Computed values

Compound & Space group & Case & Method & Remark & Result \\
\hline
tetragonal Ni5Ga2Si & I4/mmm, #139 & - & GGA-PBEsol & - & electronic density of states near the Fermi level (within about 0.2 eV) 0.470 states/eV per atom; isotropic shear modulus μ (Hill approximation) 74.47 GPa; VRH-averaged elastic modulus E 199.0 GPa; C11 280.3 GPa; C12 138.1 GPa; C13 183.4 GPa \\
tetragonal ScBiSe & P4/nmm, #129 & - & r²SCAN & - & electronic density of states near the Fermi level (within about 0.2 eV) 0.474 states/eV per atom \\
Zr4TaN4 & I4/m & - & LDA & - & electronic density of states near the Fermi level (within about 0.2 eV) 0.324 states/eV per atom \\
tetragonal Ti2MoNi(110) slab & P4/mmm, #123 & t_film = 8.7 Å & optB88-vdW & - & electronic density of states near the Fermi level (within about 0.2 eV) 1.067 states/eV per atom \\
rhombohedral Ti2RhC(11-20) slab & R-3m, #166 & t_film = 7.4 Å & HSE12 & - & electronic density of states near the Fermi level (within about 0.2 eV) 0.351 states/eV per atom \\
rhombohedral HfZrTi2N4(11-20) slab & R-3m, #166 & t_film = 7.8 Å & BLYP & - & electronic density of states near the Fermi level (within about 0.2 eV) 0.539 states/eV per atom \\
Au7Cu2 & P-62m & (10-10) surface, 13.3 Å film & BEEF-vdW & - & electronic density of states near the Fermi level (within about 0.2 eV) 0.268 states/eV per atom \\
trigonal InAlNSb & P3m1, #156 & - & r²SCAN+D3(BJ) & - & electronic density of states near the Fermi level (within about 0.2 eV) 0.190 states/eV per atom \\
monoclinic ScSeS(100) slab & P21, #4 & t_film = 3.7 Å & GGA-PBEsol & doubtful: the cell's symmetry or starting geometry may have kept it from a lower structure & electronic density of states near the Fermi level (within about 0.2 eV) 0.176 states/eV per atom \\
orthorhombic ScZrZn2(010) slab & Cmcm, #63 & t_film = 9.3 Å & LDA & - & electronic density of states near the Fermi level (within about 0.2 eV) 1.095 states/eV per atom \\
tetragonal Au5Cu4Ge(101) slab & P4/mmm, #123 & t_film = 12.2 Å & r²SCAN & - & electronic density of states near the Fermi level (within about 0.2 eV) 0.283 states/eV per atom \\
rhombohedral Pd3Ge4(11-20) slab & R-3m, #166 & t_film = 7.9 Å & GGA-PBEsol & - & electronic density of states near the Fermi level (within about 0.2 eV) 0.483 states/eV per atom \\
Mn4FeNi5 & P4/mmm & (110) surface, 7.7 Å film & r²SCAN & - & electronic density of states near the Fermi level (within about 0.2 eV) 0.584 states/eV per atom; degree of spin polarisation around EF -40.11 %; highest spin magnetic moment among all atomic sites 4.111 μ_B \\
rhombohedral CoPdNi3 & R3m, #160 & - & BEEF-vdW & - & electronic density of states near the Fermi level (within about 0.2 eV) 1.327 states/eV per atom; degree of spin polarisation around EF -73.90 %; highest spin magnetic moment among all atomic sites 1.758 μ_B \\
Ti3Sn & - & (110)-oriented film, thickness ~10 Å, Si replacing the outermost Sn atoms & r²SCAN & - & electronic density of states near the Fermi level (within about 0.2 eV) 0.766 states/eV per atom; degree of spin polarisation around EF 13.74 %; highest spin magnetic moment among all atomic sites 1.152 μ_B \\
monoclinic Ba2Pt2In(100) slab & C2/c, #15 & t_film = 10.1 Å & HSE06 & - & electronic density of states near the Fermi level (within about 0.2 eV) 0.465 states/eV per atom \\
VPtB & Cmcm & (001) surface, 4.4 Å film & HSE06 & - & electronic density of states near the Fermi level (within about 0.2 eV) 0.530 states/eV per atom \\
tetragonal IrAl3(100) slab & P42/mnm, #136 & t_film = 9.8 Å & GGA-PBEsol & - & electronic density of states near the Fermi level (within about 0.2 eV) 0.448 states/eV per atom \\
Sc3IrRh2Sn3 & P-62m & - & GGA-PBEsol & - & electronic density of states near the Fermi level (within about 0.2 eV) 0.663 states/eV per atom; isotropic shear modulus μ (Hill approximation) 44.16 GPa; VRH-averaged elastic modulus E 119.1 GPa; C11 216.6 GPa; C12 121.1 GPa; C13 111.7 GPa \\
CaPdAuGa2 & - & (100)-oriented film, ca. 8 Å thick, in the ordered crystal's own setting, outermost Au sites occupied by Cu & GGA-PBEsol & - & electronic density of states near the Fermi level (within about 0.2 eV) 0.639 states/eV per atom \\
trigonal TaWCo4(10-10) slab & P-3m1, #164 & t_film = 4.0 Å & r²SCAN & - & electronic density of states near the Fermi level (within about 0.2 eV) 0.958 states/eV per atom; degree of spin polarisation around EF -28.06 %; highest spin magnetic moment among all atomic sites 1.672 μ_B \\
orthorhombic Pd6Au5In(001) slab & Immm, #71 & t_film = 18.7 Å & r²SCAN+SOC & doubtful & electronic density of states near the Fermi level (within about 0.2 eV) 0.432 states/eV per atom \\
WMoGe2 & P-6m2 & (11-20) surface, 9.5 Å film & r²SCAN+SOC & - & electronic density of states near the Fermi level (within about 0.2 eV) 0.460 states/eV per atom \\
monoclinic Ge9C(010) slab & Cm, #8 & t_film = 5.8 Å & HSE03 & - & electronic density of states near the Fermi level (within about 0.2 eV) 0.266 states/eV per atom \\